Computed values

crystal, space group, case, method, remark, substitution energy [eV]
orthorhombic titanium tantalum boride TiTa2B4, "Immm, orthorhombic", "niobium dopant on a tantalum site (NbTa), 1 of 10 replaced", SOGGA, doubtful: it includes the strain energy of another functional's geometry, 0.03
trigonal Zn7CdS7Se, "P3m1, trigonal", "antimony dopant on a selenium site (SbSe), 1 of 4 replaced", SOGGA, doubtful: it includes the strain energy of another functional's geometry, 2.07